Simulation summary

When a (110)-oriented surface of cubic MgRhNiIn (space group F-43m, #216) (film thickness 8.8 Å) is calculated with BLYP (remark: doubtful: it includes the strain energy of another functional's geometry), the surface formation energy is 0.69 J/m². We ran MS2 on orthorhombic Al₅P₂AsSb₂ (space group Imm2, #44) and found that its calculated direct band gap is 1.061 eV. We ran HSE06+D3 on a sheet of Hf3Se4Te2 (space group C2/m) (1 layer) and found that its calculated E_g is 0.63 eV. When monoclinic Ti₅Sn₂ (space group C2/m, #12) is calculated with DFT (r2SCAN), the lattice parameter a is 9.731 Å, the lattice constant b is 3.804 Å and the length of lattice vector c is 6.886 Å. When rhombohedral Zn₅Se₃Te₂ (space group R3m, #160) is calculated with DFT (r2SCAN), the E_f is -0.71 eV atom⁻¹. When the (100) surface of Ca3Ag2 (space group P4/mbm) (4.0 Å film) is calculated with hybrid DFT (HSE06) (remark: doubtful), the density of states N(E) averaged over approximately E_F ± 0.2 eV is 0.689 states/eV per atom. When Cu7P (space group Fm-3m) is calculated with rMS-RPBEl, the density of states N(E) averaged over approximately E_F ± 0.4 eV is 0.285 states/eV per atom. We ran hybrid DFT (HSE06) on monoclinic Al₃As₂Sb (space group Pm, #6) and found that its calculated maximum bandgap in the neighbourhood of the Fermi energy is 1.557 eV and its calculated HOMO-LUMO gap is 1.557 eV.